Mn at the Σ13 (510)[001] symmetric tilt grain boundary in fcc Cu, 1.02 solute atoms per nm²; DFT (PBEsol) (remark: the same calculation in r2SCAN missed its lab check); segregation energy at the most stable site, relative to the most stable site in bulk Cu (negative = bound) -0.41 eV